Computed values

β-carborundum, substitutional iron impurity at the silicon site, charge +2, 2 unpaired electrons, no free-carrier scattering, 1e20 defects/cm³ / r2SCAN + T-matrix and Boltzmann transport (remark: this method missed its lab check on dopants that give free carriers; the defect's scattering is probably a little low; leaves out scattering by the defect's spin or reorientation; may not be converged in the phonon mesh) / reduction of the lattice thermal conductivity at 300 K: 47 % / added thermal resistivity at 300 K: 1.8 m K/kW
cubic titanium mononitride [Fm-3m, No. 225], (332)-oriented surface, unreconstructed, vicinal to Ti-ended (111), second lowest-energy edge termination in PBEsol at midway chemical potentials, whose least coordinated atom is Ti with 2 neighbours, with 0.33 fewer N atoms per period than the crystal and its terraces would have / LDA on rescaled PBEsol geometries (remark: not checked against measurements) / surface energy (chemical potentials midway between the pure elements' limits): 4.55 J/m2
ferroelectric LN [R3c, No. 161], substitutional gold impurity at the lithium site / HSE06 hybrid DFT / distance from the Au atom to its nearest neighbour, O (charge +4): 1.97 Å / displacement of the Au atom from the lattice site (charge +4): 0.25 Å / distance from the Au atom to its nearest neighbour, O (charge +2): 2.01 Å / displacement of the Au atom from the lattice site (charge +2): 0.14 Å / distance from the Au atom to its nearest neighbour, O (charge 0): 2.16 Å / displacement of the Au atom from the lattice site (charge 0): 0.71 Å
a single Re adatom on bare α-quartz SiO2(0001), closed by siloxane bridges / r2SCAN+rVV10 (remark: this method missed its lab check on barriers; the search for paths was incomplete; the adatom is metastable, as it's lower once it enters or rearranges the surface) / hopping diffusion barrier in the easiest direction: 0.036 eV
the gas-phase oxygen transfer Pt(CH3)2(CO) + N2O → PtO(CH3)2(CO) + N2 / ωB97M-V//ωB97X-D3(BJ) / Eckart tunneling factor at the highest transition state (100 °C): 1.4 / Eckart tunneling factor at the highest transition state (200 °C): 1.2 / Eckart tunneling factor at the highest transition state (300 °C): 1.1 / Eckart tunneling factor at the highest transition state (400 °C): 1.1
wurtzite AlN [P63mc], Si on Al's site next to a vacancy of N, charge -1, spin 1/2, about Cs symmetry, nucleus: N with 1 Si at 1.87 Å and 3 Al at 1.90 to 1.93 Å, 4.13 Å from the atom with the most spin, mean of 2 alike / PBEsol on HSE06 geometries / isotropic ¹⁴N hyperfine coupling a: 8.57 MHz / axial ¹⁴N hyperfine coupling b (A∥ = a + 2b): 0.76 MHz / quadrupole coupling eQVzz/h of ¹⁴N: 0.95 MHz / net spin on the atom (in its Voronoi cell): 0.018 electrons
gaseous Ti(SiH3)(NMe2)2, name: bis(dimethylamido)(silyl)titanium / ωB97M-V//ωB97X-D3(BJ) (remark: not checked against measurements) / adiabatic electron affinity: 0.88 eV
amorphous Ga2O3, Ga atom (bonded to 4 O; 3.90 Å from the defect) at an O vacancy with one H 2.6 Å away (charge -1; as H on metal; the missing O was bonded to 4 Ga; the metals nearest to the vacant site are Ga at 1.5 Å, Ga at 1.8 Å, Ga at 2.3 Å, Ga at 2.3 Å and Ga at 3.3 Å) / HSE06 on r2SCAN geometries (remark: such values missed their lab check; a learned potential made the glass; metals trap two of the electrons) / quadrupole coupling C_Q of ⁷¹Ga: -20.9 MHz
amorphous oxide with a metal composition of In:Ga:Zn = 1:2:1, Zn atom (bonded to 4 O; 3.73 Å from the defect) at an O vacancy (charge +2; the missing O was bonded to 2 Ga and 2 Zn; nearest metals Ga at 2.1 Å, Zn at 2.2 Å, Zn at 2.5 Å, Ga at 2.6 Å and Ga at 3.4 Å) / r2SCAN meta-GGA (remark: not checked against measurements; a learned potential made the glass; without the cell's charged background, about 0.2 eV higher per unit of positive charge; with the core hole its sign may differ) / initial-state Zn 1s binding-energy shift (relative to its element's mean in the defect-free film): 0.45 eV / initial-state Zn 1s binding-energy shift (relative to the same atom without the defect): 0.03 eV
m-hafnium dioxide, pair made of a substitutional silicon impurity at the hafnium site and a substitutional niobium impurity at the hafnium site, net spin 1 μB at charge +2 and 0 μB at charge +1 / r2SCAN meta-GGA (remark: the same atoms are lower as another defect; one charge would lose its carrier to a band; from an extrapolated curve; such values missed their lab check) / relaxation energy (charge +2, from the geometry of charge +1): 0.77 eV / Huang Rhys factor (charge +2, from the geometry of charge +1): 22
elementary step Ru(C2H5)Cp(CO)2* → Ru(CH3CH)Cp(CO)2* + H* on the Ru(10-15) surface precovered with 8.9 CO species per nm², 1.69 nm² cell / RPBE//rev-vdW-DF2 (remark: any barrier to entering the layer is left out; the top lies below the separated reactants or products) / energy of the transition state relative to the gas-phase reactant: 1.78 eV
amorphous Al2O3 with 7.2 OH groups/nm², surface O atom (bonded to H and Al, and to Al of the adsorbate; 0.5 Å below the adsorbate-free surface's top heavy atom) beside the adsorbed product of the step O-H* + AlMe3 → O-AlMe2* + CH4, coverage 0.90 per nm² / PBEsol ΔSCF on r2SCAN+rVV10 geometries (remark: its lab check passed, but had no case like this; one small patch, and a learned potential made the glass; the surface is metastable, as it has a lower form; the product may have lower forms) / core-level O 1s binding energy (from the vacuum level of the adsorbate-free surface, calibrated to one measured line): 538.11 eV / core-level O 1s binding-energy shift (relative to the substrate's own line): 2.07 eV
amorphous oxide with a metal composition of In:Ga:Zn = 5:1:6, Zn atom (neighbours O at 1.94, 1.98 and 2.01 Å; H at 1.71 Å; nearest metal Zn at 3.01 Å; 1.71 Å from the defect) at an O vacancy holding two H (charge +2; as one H on metal and a hydroxyl; the missing O was bonded to 4 Zn; nearest metals Zn at 1.9 Å, Zn at 1.9 Å, Zn at 2.0 Å, Zn at 2.0 Å and Ga at 3.6 Å) / r2SCAN meta-GGA (remark: such values missed their lab check; a learned potential made the glass) / quadrupole coupling C_Q of ⁶⁷Zn: -12.7 MHz / field-gradient asymmetry η: 0.07
hexagonal gallium(III) nitride, pair made of a substitutional iron impurity at the gallium site and a substitutional boron impurity at the gallium site, charge -1, spin 2, about C1 symmetry, nucleus: Ga with 4 N at 1.91 to 1.97 Å, 3.19 Å from the atom with the most spin / DD-PBE0 on HSE06 geometries (remark: the isotropic part lacks core polarization) / isotropic ⁶⁹Ga hyperfine coupling a: 9.25 MHz / axial ⁶⁹Ga hyperfine coupling b (A∥ = a + 2b): 0.60 MHz
gaseous GaCl3(NH3), name: amminetrichlorogallium / binary-encounter-Bethe (BEB) theory on G0W0 levels//ωB97X-D3(BJ) (remark: not checked against measurements) / total electron-impact ionization cross section at 100 eV: 15.4 Å² / total electron-impact ionization cross section at 200 eV: 12.3 Å² / total electron-impact ionization cross section at 500 eV: 7.39 Å² / total electron-impact ionization cross section at 1000 eV: 4.57 Å²
vacancy-compensated, anion-doped Pca2₁ Hf0.5Zr0.5O2 with N on 3.12% of anion sites and 1.56% of O sites empty, (001) film at -2% biaxial strain, one quasi-random Hf16Zr16O61N2 cell, single domain, axis 1 the long one and 3 along the polarization as counted from fluorite / DFT (PBEsol) (remark: not checked against measurements) / elastic constant C44: 83 GPa / elastic constant C55: 93 GPa / elastic constant C66: 133 GPa
Hf(NMe2)4 adsorbed on fluorinated wurtzite ZnO(0001), with 5.6 bridging F per nm², coverage 0.92 per nm², intact / r2SCAN+rVV10 (remark: the gap nearly closes, so it's sensitive to the cell and method; the slab has an unscreened polarization field; a bond of the surface opens) / deformation energy of the surface: 1.77 eV / deformation energy of the adsorbate: 1.86 eV / interaction energy of the deformed adsorbate and surface: -7.58 eV / nonlocal dispersion term of the adsorption energy: -1.02 eV
monoclinic zirconium oxide, pair made of an oxygen vacancy and a substitutional yttrium impurity at the zirconium site, in its lowest form at each charge / DD-r2SCAN (remark: not checked against measurements) / relaxation volume (charge +1, Fermi level at the valence band top): 4.6 Å³ / relaxation volume (charge +1, Fermi level at the conduction band bottom): 4.9 Å³ / slope of the formation energy with tensile biaxial strain in the (001) plane (charge +1, Fermi level at the valence band top): -40 meV/% / slope of the formation energy with tensile strain under uniaxial stress along [100] (charge +1, Fermi level at the valence band top): -4 meV/%
reaction Al(CH3)3* → Al(CH3)2* + CH3* on Al/Cu-terminated η2-CuAl(001) (axes b < c < a) / rev-vdW-DF2 (remark: this method puts whole depositions too far uphill) / reaction energy (each species adsorbed separately): -0.28 eV
cubic InAl3P4 [P-43m, No. 215], substitutional niobium impurity at the indium site, an ordered alloy, with the pure elements as reservoirs / r2SCAN with HSE06 band edges (remark: not checked against measurements) / formation energy with Fermi level in mid gap: 1.27 eV / most stable charge with Fermi level in mid gap: 0.00 e
amorphous oxide with a metal composition of In:Ga:Zn = 2:3:1, Zn atom (bonded to 4 O; 3.35 Å from the defect) at interstitial H (charge +1; as a hydroxyl; nearest metals Ga at 2.5 Å, In at 2.6 Å, Zn at 2.7 Å, In at 2.8 Å and Ga at 2.8 Å) / LAK on r2SCAN geometries (remark: such values missed their lab check; a learned potential made the glass; the sign means little, as η is near 1) / quadrupole coupling C_Q of ⁶⁷Zn: -11.6 MHz
reaction MoO2Br2(g) + 9 SiH2I2(g) → MoSi2(s) + 2 SiI3OH(g) + 4 SiHI3(g) + SiBr2(g) + 6 H2(g) / ωB97M-V with measured sublimation enthalpies and rev-vdW-DF2's formation energy of the solid (remark: this method missed its lab check) / reaction enthalpy at 298 K: -4.62 eV
unsupported (001) slab of rutile TiO2 (space group P42/mnm) containing 10 cation layers, 2×2 cell, with 8 HF taken up on each face per 84 Å² cell / LDA on r2SCAN+rVV10 geometries (remark: not checked against measurements; these methods wrongly put other TiO2 phases below rutile) / energy relative to the bulk rutile (P42/mnm) phase and free HF at 0 K: -343.5 meV per cation
cleavage by aqueous H3PO4 of the Ti–N bond in a TiF3-NHTi(OH)3 cluster modeling the oxidized surface of titanium nitride, 3 further explicit waters, etchant at 1 mol/L, a path on which the metal first binds the new group / ωB97M-V/SMD//B3LYP-D4 (remark: this method missed its lab check; includes the metal's uptake of water; the metal may hold too few waters; forms with a further bridge, which can be much lower, were left out) / electronic energy of the reactant complex relative to the separated reactants: -186.6 kJ/mol / electronic energy of the first transition state relative to the separated reactants (Ti-O forms): -158.6 kJ/mol / electronic energy of the intermediate relative to the separated reactants (with the bond whole and a new group other than water on the metal): -211.3 kJ/mol / electronic energy of the product complex relative to the separated reactants: -267.5 kJ/mol
Mo((CH3)3CN)2(N(CH3)2)2* dissociating to Mo((CH3)3CN)(N(CH3)2)2* + (CH3)3CN* on Mo(110) with θ(Zn) = 14.3 nm⁻², 1.75 nm² cell / rev-vdW-DF2 / Mo-N distance in the transition state (breaking bond): 2.95 Å / magnitude of the transition state's imaginary frequency (rigid slab): 143 cm-1 / net Bader charge on the adsorbate in the transition state: -1.11 e / zero-point correction to the forward barrier: -0.04 eV
pristine tungsten (110) substrate, F atom (in F4W; bonded to W) of the adsorbed product of the step WF5* → WF4* + F* (earlier: WF6 dissociates at its bond to F), coverage 0.88 per nm² / PBEsol ΔSCF on r2SCAN+rVV10 geometries (remark: not checked against measurements; the product may have lower forms) / core-level F 1s binding-energy shift (relative to F bonded to W in gaseous WF6, after adding the adsorbate-free surface's work function): -3.75 eV
polar orthorhombic (Pca21) HfO2 with Pr on 18.8% of the cation sites and compensating vacancies on 4.69% of the O sites, stress-free, one quasi-random Hf26Pr6O61 cell, single domain, axis 1 the long one and 3 along the polarization as counted from fluorite / r2SCAN meta-GGA (remark: not checked against measurements; the polar phase is strongly distorted) / piezoelectric constant d33: -1.2 pm/V / piezoelectric constant d31: -2.9 pm/V / piezoelectric constant d32: -0.4 pm/V / piezoelectric constant d15: 1.0 pm/V / piezoelectric constant d24: 4.9 pm/V / piezoelectric constant d33,f of a clamped film (along c): -2.26 pm/V
indium zinc oxide (amorphous, 1 In per 5 Zn), O atom (bonded to 4 Zn; 2.82 Å from the defect) at an O vacancy (charge 0; the missing O was bonded to 4 Zn; nearest metals Zn at 1.7 Å, Zn at 1.8 Å, Zn at 1.9 Å, Zn at 2.1 Å and Zn at 3.2 Å) / r2SCAN meta-GGA (remark: not checked against measurements; a learned potential made the glass; it may ionize in a larger cell; with the core hole its sign may differ) / initial-state O 1s binding-energy shift (relative to its element's mean in the defect-free film): 0.32 eV / initial-state O 1s binding-energy shift (relative to the same atom without the defect): 0.16 eV
clean Si(001)-2×1 with rebonded SB steps, reaction Ge2H6(g) → Ge2H5* + H* (dissociative adsorption) at the two atoms of the upper terrace's last dimer (bare Si and bare Si), 4.73 nm² cell / RPBE//r2SCAN+rVV10 (remark: r2SCAN+rVV10 missed its lab check on barriers; the steps were kept buckled, though a level form with spins is lower in some methods) / activation barrier (from the adsorbed state): 0.16 eV / transition-state energy (relative to the separated reactants): 0.21 eV / reverse barrier: 1.92 eV / overall barrier (largest rise from any state to a later one): 0.21 eV
the reaction CH3C(CH)O* → CH3CCH* + O* on Ir(100) / rev-vdW-DF2 / C-O distance in the transition state (breaking bond): 1.92 Å / magnitude of the transition state's imaginary frequency (rigid slab): 381 cm-1 / net Bader charge on the adsorbate in the transition state: -0.82 e / zero-point correction to the forward barrier: -0.08 eV
AlH(CH3)2* → AlH(CH3)* + CH3* on F-precovered, Al-terminated RuAl(100) (13.0 F/nm²), 1.07 nm² cell / optB88-vdW//rev-vdW-DF2 (remark: the same calculation in rev-vdW-DF2 missed its lab check on clean surfaces' barriers; a bond is so stretched that an adsorbate may be little more than its pieces; the layer rearranges into a higher form than its reference, and a lower one may exist; the surface itself rearranges; the barrier may be too high, as the path starts above the reactants' lowest state; the saddle has no imaginary mode on a rigid slab; the saddle is mainly another motion than the bond's breaking) / reverse activation barrier from the separately adsorbed products: 2.92 eV
(La, Li) co-doped anatase TiO2 (1 La_Ti + 1 Li_i in 16 f.u.), lowest arrangement found, stress-free, space group P1 / r2SCAN+rVV10 (remark: not checked against measurements) / mean bond length of La: 2.338 Å / effective coordination number of La: 5.9 / mean bond length of Ti: 1.938 Å / effective coordination number of Ti: 5.6 / mean bond length of Li: 1.926 Å / effective coordination number of Li: 4.6